Na2HgSnS4 (I-4) by r²SCAN -> formation energy -0.8 eV/atom
KAu2 (Fd-3m) by r²SCAN -> formation energy -0.3 eV/atom
Li2NdPt3In3 (Amm2) by r²SCAN -> formation energy -0.7 eV/atom
ErPt2Al (R-3m) by GGA-PBE -> formation energy -1.2 eV/atom
CsRbSc2Cl6 (P63/mmc) by r²SCAN+rVV10 -> formation energy -2.3 eV/atom
KCrBr3 (Cc) by r²SCAN+rVV10 -> formation energy -1.4 eV/atom
NaLi3Pt2Bi2 (Amm2) by r²SCAN -> formation energy -0.5 eV/atom
IO3 (P-1) by r²SCAN+rVV10 -> formation energy -0.1 eV/atom
UPdBi (P63mc) by r²SCAN -> formation energy -0.5 eV/atom
KPt2Bi2 (P21/m) by r²SCAN+rVV10 -> formation energy -0.3 eV/atom
NaMn2SbS (I41md) by r²SCAN+rVV10 -> formation energy -0.7 eV/atom
CuBe2Cr3O12 (C2) by GGA-PBE -> formation energy -1.8 eV/atom